crystal & space group & functional & unit-cell edge length a [Å] & c [Å] & density ρ [g/cc] & nearest-neighbor distance averaged over all atoms [Å] \\
\hline
ordered Sc0.5Al0.5Ti2N & P-6m2 & DFT-PBEsol & 2.997 & 14.15 & 4.397 & 2.281 \\